Computed values

tetragonal lithium lanthanum aluminum oxide (Li2LaAlO4) (I-42m, #121), Zn atom occupying a Li lattice site (Zn_Li), 1 out of 8; HSE06 (remark: doubtful: the cells may be in different spin or electronic states, so their differences needn't come from the stated change); calculated largest energy gap near the Fermi level: 5.036 eV
Mg3HgSe4 (Pmn21), Au substituting for Hg, 1 in 4; B1WC; calculated largest energy gap near the Fermi level: 1.322 eV; calculated E_gap (HOMO-LUMO): 0.803 eV; total spin magnetic moment of the cell: 1 Bohr magnetons; maximum spin magnetic moment on a single atom: 0.271 Bohr magnetons
beta-Al2TiO5 (Cmcm), Ru substituting for Ti, 1 in 6; HSE06; calculated largest energy gap near the Fermi level: 2.252 eV; calculated E_gap (HOMO-LUMO): 2.252 eV; total spin magnetic moment of the cell: 2 Bohr magnetons; maximum spin magnetic moment on a single atom: 1.287 Bohr magnetons
LaScBi2O6 (R3), N substituting for O (site 2 of 2), 1 in 24; BLYP (remark: doubtful); calculated largest energy gap near the Fermi level: 1.888 eV
monoclinic PbCd5S3Se3 (Cm, #8), neutral Se self-interstitial (Se_i), simulation box of 36 atoms; r2SCAN0; calculated largest energy gap near the Fermi level: 2.664 eV; calculated E_gap (HOMO-LUMO): 2.664 eV
HfGe2SiO8 (C2/m), neutral Hf-on-Ge antisite, 24-atom cell; HSE06; calculated largest energy gap near the Fermi level: 5.219 eV; calculated E_gap (HOMO-LUMO): 5.219 eV
tetragonal magnesium bismuth telluride (Mg7BiTe8) (P-4m2, #115), distant dopant pair; r2SCAN; calculated largest energy gap near the Fermi level: 1.330 eV; calculated E_gap (HOMO-LUMO): 0.000 eV
monoclinic ordered Sn0.2Si0.8C (Cm, #8); HSE06@PBE; calculated largest energy gap near the Fermi level: 1.860 eV; calculated E_gap (HOMO-LUMO): 1.860 eV
rhombohedral In5Ga3P4As4 (R3m, #160); HSE06; calculated largest energy gap near the Fermi level: 0.692 eV; calculated E_gap (HOMO-LUMO): 0.692 eV
orthorhombic Ca2GeP2 (Cmc2_1, #36), neutral Ca on the Ge site (Ca_Ge), simulation box of 30 atoms; PBE0-1/3+SOC; calculated largest energy gap near the Fermi level: 1.812 eV; calculated E_gap (HOMO-LUMO): 1.812 eV
monoclinic Cd2OS (Cm, #8), Se atom occupying a S lattice site (Se_S) (site 1 of 2), with 12.5% selenium; r2SCAN; calculated largest energy gap near the Fermi level: 0.473 eV; calculated E_gap (HOMO-LUMO): 0.473 eV
Co3B2O6 kotoite, Cu atom occupying a Co lattice site (Cu_Co) (site 1 of 2), 1 out of 12; HSE06 (remark: not the ground state); calculated largest energy gap near the Fermi level: 2.860 eV; calculated E_gap (HOMO-LUMO): 2.860 eV; total spin magnetic moment of the cell: 34 Bohr magnetons; maximum spin magnetic moment on a single atom: 2.717 Bohr magnetons